DFT results

Q: What does r²SCAN with semicore states give for a Zn atom (bonded to 4 O at 1.98 to 2.08 Å) in amorphous Ga-Zn oxide (Ga:Zn = 1:5) (defect-free, quenched sample 6) (remark: such values missed their lab check; a learned potential made the glass)?
A: The quadrupole coupling C_Q of ⁶⁷Zn is -14.4 MHz.

Q: What does DFT-r2SCAN give for a Zn atom (bonded to 4 O; 3.91 Å from the defect) at interstitial H (charge -1; as H on metal; nearest metals Ga at 1.6 Å, Ga at 2.4 Å, Zn at 3.0 Å, Zn at 3.2 Å and Zn at 3.3 Å) in a-Ga-Zn-O (cation ratio Ga:Zn = 1:2) (remark: such values missed their lab check; a learned potential made the glass; usually not the lowest form at this charge; includes a lasting rearrangement of the glass)?
A: The quadrupole coupling C_Q of ⁶⁷Zn is 19.7 MHz and the field-gradient asymmetry η is 0.35.

Q: What does DFT-r2SCAN give for a Zn atom (bonded to 4 O; 2.62 Å from the defect) at interstitial H (charge +1; as a hydroxyl; nearest metals Zn at 2.4 Å, Zn at 2.5 Å, In at 2.6 Å, Zn at 2.6 Å and Zn at 3.0 Å) in a-In-Zn-O (cation ratio In:Zn = 2:1) (remark: such values missed their lab check; a learned potential made the glass)?
A: The quadrupole coupling C_Q of ⁶⁷Zn is 25.3 MHz and the field-gradient asymmetry η is 0.34.

Q: What does DFT-r2SCAN give for a Zn atom (bonded to 4 O; to 5 O without the defect; 2.95 Å from the defect) at an O vacancy holding one H (charge -1; as H on metal; the missing O was bonded to 2 In and 1 Zn; nearest metals In at 1.7 Å, Zn at 1.8 Å, In at 2.6 Å, Zn at 2.8 Å and In at 3.0 Å) in amorphous In-Zn oxide (In:Zn = 1:5) (remark: such values missed their lab check; a learned potential made the glass; it may ionize in a larger cell; metals trap two of the electrons, and in HSE06 such forms are almost never as stable as charge +1)?
A: The quadrupole coupling C_Q of ⁶⁷Zn is 17.9 MHz and the field-gradient asymmetry η is 0.64.

Task: estimate the DFT-r2SCAN result for a Zn atom (bonded to 4 O; 3.96 Å from the defect) at an O vacancy with one H 2.9 Å away (charge -1; as H on metal; the missing O was bonded to 3 In; the metals nearest to the vacant site are In at 1.9 Å, In at 1.9 Å, In at 2.0 Å, Zn at 2.9 Å and Ga at 3.5 Å) in amorphous InGaZnO4 (cooled at 3 K/ps) (remark: such values missed their lab check; a learned potential made the glass; metals trap two of the electrons, and in HSE06 such forms are almost never as stable as charge +1; includes a lasting rearrangement of the glass).
Answer: quadrupole coupling C_Q of ⁶⁷Zn 20.0 MHz and field-gradient asymmetry η 0.79

Task: estimate the r²SCAN with semicore states result for a Zn atom (bonded to 4 O at 1.92 to 1.99 Å) in a-Ga-Zn-O (cation ratio Ga:Zn = 1:1) (defect-free, quenched sample 5) (remark: such values missed their lab check; a learned potential made the glass).
Answer: quadrupole coupling C_Q of ⁶⁷Zn 21.3 MHz

Q: What does LAK on r²SCAN geometries give for a Zn atom (bonded to 4 O; 2.79 Å from the defect) at an O vacancy holding one H (charge -1; as H on metal; the missing O was bonded to 3 In and 1 Ga; nearest metals Ga at 1.6 Å, In at 1.8 Å, In at 2.3 Å, In at 2.7 Å and In at 3.4 Å) in amorphous In-Ga-Zn oxide (In:Ga:Zn = 3:1:1) (remark: such values missed their lab check; a learned potential made the glass; metals trap two of the electrons, and in HSE06 such forms are almost never as stable as charge +1)?
A: The quadrupole coupling C_Q of ⁶⁷Zn is -30.0 MHz.

Q: What does LAK on r²SCAN geometries give for a Zn atom (bonded to 4 O; 3.81 Å from the defect) at an O vacancy holding one H (charge +1; as H on metal; the missing O was bonded to 1 In and 3 Zn; nearest metals In at 1.8 Å, Zn at 2.1 Å, Zn at 2.2 Å, Zn at 2.2 Å and In at 3.3 Å) in a-In-Zn-O (cation ratio In:Zn = 1:3) (remark: such values missed their lab check; a learned potential made the glass)?
A: The quadrupole coupling C_Q of ⁶⁷Zn is -15.8 MHz.

Q: What does r²SCAN with semicore states give for a Zn atom (bonded to 4 O at 1.92 to 1.96 Å) in amorphous Ga-Zn oxide (Ga:Zn = 2:1) (defect-free, quenched sample 7) (remark: such values missed their lab check; a learned potential made the glass)?
A: The quadrupole coupling C_Q of ⁶⁷Zn is 26.4 MHz.

Q: What does HSE06 on r²SCAN geometries give for a Zn atom (bonded to 4 O; to 5 O without the defect; 3.80 Å from the defect) at an O vacancy (charge 0; the missing O was bonded to 1 Ga and 3 Zn; nearest metals Zn at 1.2 Å, Ga at 1.4 Å, Zn at 3.0 Å, Zn at 3.2 Å and Ga at 3.2 Å) in amorphous indium gallium zinc oxide with an atomic ratio of In:Ga:Zn = 1:3:2 (remark: such values missed their lab check; a learned potential made the glass; includes a lasting rearrangement of the glass)?
A: The quadrupole coupling C_Q of ⁶⁷Zn is 28.8 MHz.

Task: estimate the LAK on r²SCAN geometries result for a Zn atom (bonded to 3 O and 1 H; to 4 O without the defect; 1.68 Å from the defect) at an O vacancy holding two H (charge 0; as two H on metals; the missing O was bonded to 1 In, 1 Ga and 2 Zn; nearest metals In at 2.1 Å, Zn at 2.1 Å, Zn at 2.1 Å, Ga at 2.5 Å and Zn at 3.4 Å) in amorphous indium gallium zinc oxide with an atomic ratio of In:Ga:Zn = 1:1:2 (remark: such values missed their lab check; a learned potential made the glass).
Answer: quadrupole coupling C_Q of ⁶⁷Zn 8.5 MHz

Q: What does DFT-r2SCAN give for a Zn atom (bonded to 4 O; 2.95 Å from the defect) at interstitial H (charge -1; as H on metal; nearest metals Ga at 1.6 Å, Zn at 2.1 Å, In at 2.8 Å, Zn at 3.0 Å and Zn at 3.2 Å) in amorphous indium gallium zinc oxide with an atomic ratio of In:Ga:Zn = 1:2:1 (remark: such values missed their lab check; a learned potential made the glass; usually not the lowest form at this charge)?
A: The quadrupole coupling C_Q of ⁶⁷Zn is 14.9 MHz and the field-gradient asymmetry η is 0.34.

Task: estimate the HSE06 on r²SCAN geometries result for a Zn atom (neighbours O at 1.85 and 1.94 Å; H at 1.58 Å; nearest metal Zn at 2.88 Å; 1.58 Å from the defect) at an O vacancy with one H 2.0 Å away (charge -1; as H on metal; the missing O was bonded to 1 In and 3 Zn; the metals nearest to the vacant site are In at 1.6 Å, Zn at 1.9 Å, Zn at 2.1 Å, Zn at 2.6 Å and Zn at 3.3 Å) in a-In-Zn-O (cation ratio In:Zn = 1:1) (remark: such values missed their lab check; a learned potential made the glass; it may ionize in a larger cell; metals trap two of the electrons, and in HSE06 such forms are almost never as stable as charge +1).
Answer: quadrupole coupling C_Q of ⁶⁷Zn 55.3 MHz and field-gradient asymmetry η 0.51

Task: estimate the DFT-r2SCAN result for a Zn atom (bonded to 4 O; 3.28 Å from the defect) at an O vacancy holding one H (charge +1; as H on metal; the missing O was bonded to 2 Ga and 1 Zn; nearest metals Ga at 1.7 Å, Ga at 1.7 Å, Zn at 2.6 Å, Ga at 3.5 Å and Zn at 3.5 Å) in amorphous indium gallium zinc oxide with an atomic ratio of In:Ga:Zn = 2:3:1 (remark: such values missed their lab check; a learned potential made the glass; includes a lasting rearrangement of the glass).
Answer: quadrupole coupling C_Q of ⁶⁷Zn 14.4 MHz and field-gradient asymmetry η 0.77

Task: estimate the LAK on r²SCAN geometries result for a Zn atom (bonded to 5 O at 1.97 to 2.16 Å) in amorphous In-Ga-Zn oxide (In:Ga:Zn = 4:1:1) (defect-free, quenched sample 5) (remark: such values missed their lab check; a learned potential made the glass; the sign means little, as η is near 1).
Answer: quadrupole coupling C_Q of ⁶⁷Zn -18.8 MHz

Q: What does LAK on r²SCAN geometries give for a Zn atom (bonded to 4 O at 1.96 to 2.03 Å) in amorphous indium gallium zinc oxide with an atomic ratio of In:Ga:Zn = 5:1:6 (defect-free, quenched sample 5) (remark: such values missed their lab check; a learned potential made the glass)?
A: The quadrupole coupling C_Q of ⁶⁷Zn is 16.3 MHz.

Q: What does LAK on r²SCAN geometries give for a Zn atom (bonded to 5 O at 2.04 to 2.25 Å) in a-In-Zn-O (cation ratio In:Zn = 1:2) (defect-free, quenched sample 7) (remark: such values missed their lab check; a learned potential made the glass)?
A: The quadrupole coupling C_Q of ⁶⁷Zn is 13.5 MHz.

Q: What does LAK on r²SCAN geometries give for a Zn atom (bonded to 4 O; 3.01 Å from the defect) at two interstitial H from a split H2 (charge 0; as one H on metal and a hydroxyl; the metals nearest to either H are Zn at 1.6 Å, Zn at 1.9 Å, Ga at 2.3 Å, Zn at 2.5 Å and In at 2.7 Å) in amorphous indium gallium zinc oxide with an atomic ratio of In:Ga:Zn = 3:1:2 (remark: such values missed their lab check; a learned potential made the glass; includes a lasting rearrangement of the glass)?
A: The quadrupole coupling C_Q of ⁶⁷Zn is -24.7 MHz.

Task: estimate the DFT-r2SCAN result for a Zn atom (bonded to 4 O; 2.28 Å from the defect) at interstitial H (charge +1; as a hydroxyl; nearest metals Zn at 2.3 Å, Ga at 2.5 Å, Zn at 2.5 Å, In at 2.7 Å and Ga at 2.9 Å) in amorphous indium gallium zinc oxide with an atomic ratio of In:Ga:Zn = 2:1:2 (remark: such values missed their lab check; a learned potential made the glass).
Answer: quadrupole coupling C_Q of ⁶⁷Zn 24.8 MHz and field-gradient asymmetry η 0.80

Task: estimate the r²SCAN with semicore states result for a Zn atom (bonded to 4 O at 1.92 to 2.06 Å) in a-In-Zn-O (cation ratio In:Zn = 5:1) (defect-free, quenched sample 6) (remark: such values missed their lab check; a learned potential made the glass).
Answer: quadrupole coupling C_Q of ⁶⁷Zn -23.5 MHz

Task: estimate the HSE06 on r²SCAN geometries result for a Zn atom (bonded to 4 O; 3.81 Å from the defect) at two interstitial H from a split H2 (charge 0; as one H on metal and a hydroxyl; the metals nearest to either H are Zn at 1.7 Å, Zn at 1.8 Å, Zn at 2.2 Å, In at 2.6 Å and In at 2.8 Å) in amorphous indium gallium zinc oxide with an atomic ratio of In:Ga:Zn = 2:1:3 (remark: such values missed their lab check; a learned potential made the glass).
Answer: quadrupole coupling C_Q of ⁶⁷Zn 23.6 MHz

Task: estimate the LAK on r²SCAN geometries result for a Zn atom (bonded to 4 O at 1.92 to 2.06 Å) in amorphous indium gallium zinc oxide with an atomic ratio of In:Ga:Zn = 1:1:4 (defect-free, quenched sample 6) (remark: such values missed their lab check; a learned potential made the glass).
Answer: quadrupole coupling C_Q of ⁶⁷Zn 18.3 MHz

Task: estimate the DFT-r2SCAN result for a Zn atom (bonded to 4 O; 3.19 Å from the defect) at an O vacancy with one H 2.3 Å away (charge -1; as H on metal; the missing O was bonded to 1 In and 2 Ga; the metals nearest to the vacant site are Ga at 1.7 Å, In at 1.7 Å, Ga at 2.2 Å, Zn at 3.2 Å and In at 3.2 Å) in amorphous In-Ga-Zn oxide (In:Ga:Zn = 2:1:1) (remark: such values missed their lab check; a learned potential made the glass; it may ionize in a larger cell; metals trap two of the electrons, and in HSE06 such forms are almost never as stable as charge +1; the sign means little, as η is near 1).
Answer: quadrupole coupling C_Q of ⁶⁷Zn -26.0 MHz and field-gradient asymmetry η 0.97

Task: estimate the DFT-r2SCAN result for a Zn atom (neighbours O at 1.93, 2.06, 2.08 and 2.10 Å; H at 1.68 Å; nearest metal Ga at 2.96 Å; 1.68 Å from the defect) at an O vacancy holding one H (charge -1; as H on metal; the missing O was bonded to 2 Ga and 1 Zn; nearest metals Ga at 1.5 Å, Ga at 1.5 Å, Zn at 2.1 Å, Zn at 3.5 Å and Zn at 3.6 Å) in amorphous In-Ga-Zn oxide (In:Ga:Zn = 1:4:1) (remark: such values missed their lab check; a learned potential made the glass; metals trap two of the electrons, and in HSE06 such forms are almost never as stable as charge +1).
Answer: quadrupole coupling C_Q of ⁶⁷Zn -8.6 MHz and field-gradient asymmetry η 0.86